When the La-Fe-Ga compound LaFe$_2$Ga (space group No. 194) is calculated with PBEsol (remark: doubtful), the net magnetic moment μ is 0.58 μ_B/atom.
We ran PBEsol on the Sc-Hf-Fe compound ScHf$_2$Fe$_9$ (space group No. 166) (+1.5% biaxial strain in the (0001) plane) and found that its unit-cell edge length a is 4.864 Å, its length of lattice vector c is 23.09 Å, its density ρ is 9.524 g/cc, its mean nearest-neighbor separation is 2.484 Å, its shortest Hf–neighbor distance in the first coordination shell is 2.773 Å and its distance from hafnium to the furthest atom in its first coordination sphere is 3.269 Å.
When the Ni-Al-Ag-Cu compound Ni$_{12}$AlAgCu$_2$ (space group No. 2) is calculated with HSE06, the electronic DOS in a window of about ±0.4 eV centered on the Fermi energy is 0.296 states/eV per atom, the spin polarization P close to the Fermi level is -28.05 % and the highest spin moment of any atom is 0.973 μ_B.
When InYAl2N4 (space group P3m1) is calculated with evGW@r2SCAN, the theoretical energy band gap is 2.66 eV.